Calculated properties

## Al substituting for Sc at the coincidence interface of Al3Sc(111) with Ti-terminated TiN(111), one antisite atom per 0.87 nm², matched at 1:4 surface cells, rotated by 0°, TiN strained by -3.4% and -3.4%
r²SCAN results
remark: not checked against measurements; an idealized interface, with no sites tried inside the TiN; the conductor would break within itself first
free-surface segregation energy from a substitutional site in bulk Al3Sc (negative if bound) (antisite atom on the Al3Sc fracture surface): -0.88 eV